PW91 run on Si4GeC3 (P-43m) (remark: doubtful: it includes the strain energy of another functional's geometry) finished: energy of mixing ΔE_mix (reference states: SiC and SiGe, both in space group F-43m) = 403.4 meV/atom